Computed values

- intermetallic Ni$_{2}$CuSn(001) [Cmcm, No. 63], 4.3 Å slab: DFT-LDA DOS near E$_{F}$ (about ±0.2 eV) 0.630 states/eV per atom
- NiCaPI [R3m, No. 160]: DFT (PBE) DOS near E$_{F}$ (about ±0.2 eV) 0.812 states/eV per atom, degree of spin polarisation around E$_{F}$ 5.02 %, largest local spin magnetic moment μ$_{spin}$ 0.307 Bohr magnetons
- manganese cobalt silicide (MnCoSi) [Pnma, No. 62], (001) surface, 10.2 Å slab: DFT (PBEsol) DOS near E$_{F}$ (about ±0.2 eV) 0.826 states/eV per atom, degree of spin polarisation around E$_{F}$ -42.97 %, largest local spin magnetic moment μ$_{spin}$ 3.271 Bohr magnetons
- W$_{3}$Ge$_{2}$Si$_{4}$ [C2/m, No. 12]: RPBE (remark: doubtful) DOS near E$_{F}$ (about ±0.2 eV) 0.121 states/eV per atom
- intermetallic CuAl$_{3}$(111) [Pm$\bar{3}$m, No. 221], 9.1 Å slab: DFT (PBEsol) (remark: doubtful) DOS near E$_{F}$ (about ±0.2 eV) 0.391 states/eV per atom
- RuIr [P-6m2]: DFT (PBE) DOS near E$_{F}$ (about ±0.2 eV) 0.965 states/eV per atom, mean Fermi velocity ⟨v$_{F}$⟩ 5.110 10⁵ m/s
- face-centered cubic copper: PBEsol+D3(BJ) DOS near E$_{F}$ (about ±0.2 eV) 0.291 states/eV per atom, mean Fermi velocity ⟨v$_{F}$⟩ 11.82 10⁵ m/s
- Mo [Im-3m], (110) surface, 4.4 Å film: revPBE DOS near E$_{F}$ (about ±0.2 eV) 1.043 states/eV per atom
- face-centered cubic aluminium: DFT (PBEsol) DOS near E$_{F}$ (about ±0.2 eV) 0.383 states/eV per atom, mean Fermi velocity ⟨v$_{F}$⟩ 14.91 10⁵ m/s
- intermetallic YCu(110) [Pm$\bar{3}$m, No. 221], 7.4 Å slab: DFT (PBE) DOS near E$_{F}$ (about ±0.2 eV) 0.916 states/eV per atom
- dihafnium silicide [I4/mcm, No. 140]: WC DOS near E$_{F}$ (about ±0.2 eV) 0.399 states/eV per atom
- calcium aluminum silicide (CaAlSi), film with its surfaces parallel to the (11$\bar{2}$0) planes, thickness t ≈ 10 Å (ordered-cell indices), Sr substitution at the outermost Ca sites: DFT (PBEsol) DOS near E$_{F}$ (about ±0.2 eV) 0.464 states/eV per atom
- anti-NiAs-type niobium mononitride(10$\bar{1}$0), 5.1 Å slab: DFT (PBEsol) DOS near E$_{F}$ (about ±0.2 eV) 0.793 states/eV per atom
- intermetallic Al$_{3}$Ag [Pm$\bar{3}$m, No. 221]: WC DOS near E$_{F}$ (about ±0.2 eV) 0.350 states/eV per atom, mean Fermi velocity ⟨v$_{F}$⟩ 12.90 10⁵ m/s
- hafnium silicide (Hf$_{3}$Si$_{2}$) [P4/mbm, No. 127], (100) surface, 14.0 Å slab: DFT (r2SCAN) DOS near E$_{F}$ (about ±0.2 eV) 0.721 states/eV per atom
- intermetallic FeCu(110) [P4/mmm, No. 123], 8.7 Å slab: DFT (PBEsol) DOS near E$_{F}$ (about ±0.2 eV) 0.928 states/eV per atom, degree of spin polarisation around E$_{F}$ -62.44 %, largest local spin magnetic moment μ$_{spin}$ 2.883 Bohr magnetons
- germanium antimonide(001) [Fm$\bar{3}$m, No. 225], 5.7 Å slab: DFT-LDA DOS near E$_{F}$ (about ±0.2 eV) 0.366 states/eV per atom
- C54-titanium disilicide(010), 10.2 Å slab: optB86b-vdW DOS near E$_{F}$ (about ±0.2 eV) 0.528 states/eV per atom
- intermetallic Sc$_{3}$Cd [P6$_{3}$/mmc, No. 194]: WC DOS near E$_{F}$ (about ±0.2 eV) 1.497 states/eV per atom
- tantalum monocarbide, film with its surfaces parallel to the (001) planes, thickness: approx. 11 Å: DFT (r2SCAN) DOS near E$_{F}$ (about ±0.2 eV) 0.323 states/eV per atom
- WMoN [Imma]: DFT (PBE) DOS near E$_{F}$ (about ±0.2 eV) 0.500 states/eV per atom
- V3B2 [P4/mbm], (100) surface, 8.5 Å film: DFT-LDA DOS near E$_{F}$ (about ±0.2 eV) 0.706 states/eV per atom
- rock-salt zirconium mononitride: revPBE DOS near E$_{F}$ (about ±0.2 eV) 0.334 states/eV per atom, mean Fermi velocity ⟨v$_{F}$⟩ 10.16 10⁵ m/s
- RuO2 [P42/mnm]: DFT (PBE) DOS near E$_{F}$ (about ±0.2 eV) 0.559 states/eV per atom
- corundum-type titanium sesquioxide(0001) [R$\bar{3}$c, No. 167], 9.3 Å slab: DFT (PBEsol) DOS near E$_{F}$ (about ±0.2 eV) 1.007 states/eV per atom
- hafnium titanium nitride (HfTiN$_{2}$) [P4/mmm, No. 123], (110) surface, 8.8 Å slab: DFT (PBE) DOS near E$_{F}$ (about ±0.2 eV) 0.497 states/eV per atom
- intermetallic NaBi, film with its surfaces parallel to the (110) planes, t$_{film}$ ≈ 14 Å, surface ∥ parent {100}_cubic, outermost Na → Li: DFT-LDA (remark: doubtful) DOS near E$_{F}$ (about ±0.2 eV) 0.444 states/eV per atom
- niobium tungsten selenide (NbWSe$_{4}$) [Cm, No. 8]: PBE+D3(BJ) DOS near E$_{F}$ (about ±0.2 eV) 0.494 states/eV per atom
- Fe$_{2}$ThCSi [Cmcm, No. 63]: r2SCAN+rVV10 DOS near E$_{F}$ (about ±0.2 eV) 0.566 states/eV per atom
- hafnium molybdenum nitride (HfMoN$_{2}$) [P$\bar{6}$m2, No. 187], (11$\bar{2}$0) surface, 8.8 Å slab: DFT (PBE) DOS near E$_{F}$ (about ±0.2 eV) 0.432 states/eV per atom
- Nb$_{2}$CN(11$\bar{2}$0) [P$\bar{3}$m1, No. 164], 10.5 Å slab: DFT (PBEsol) DOS near E$_{F}$ (about ±0.2 eV) 0.560 states/eV per atom
- CuS2 [Pa-3], (001) surface, 11.6 Å film: DFT (PBE) DOS near E$_{F}$ (about ±0.2 eV) 0.481 states/eV per atom